First-principles data

When Cd2SiSeS3 (P1, triclinic) is calculated with DFT-LDA (remark: doubtful: it includes the strain energy of another functional's geometry), the energy of formation is -0.64 eV/atom.

When ordered LaBr2I0.5Cl0.5 (Amm2, orthorhombic) (under an applied pressure of 4 GPa) is calculated with r²SCAN, the longest distance from Cl to its first shell of neighbours is 2.851 Å and the change in volume is -15.24 %.

We ran HSE on Zn2Si2P2SbAs (C2) and found that its volume is 21.6 Å³/atom.

When LaGaSe2 (Pmc21) is calculated with GGA-PBEsol, the hole mass (harmonic mean over directions) is 0.354 m_e, the shear modulus (Hill average) is 39.14 GPa, the Young's modulus (Hill average) is 97.95 GPa, the Poisson's ratio (Hill average) is 0.251, the longitudinal speed of sound in a polycrystal is 4.305 km/s and the transverse speed of sound in a polycrystal is 2.482 km/s.

When CaLaZn2As2 (P-3m1, trigonal) is calculated with GGA-PBEsol, the energy of formation is -0.75 eV/atom.

When Cr3N (P6_322, hexagonal) is calculated with HSE, the energy of formation is 0.63 eV/atom.

We ran HSE on SnSi4C (Cm, monoclinic) and found that its calculated band gap is 0.45 eV.

We ran MACE-MPA-0 (machine-learned potential) on K2AgAuTe2 (P-6m2, hexagonal) and found that its bulk modulus is 23 GPa.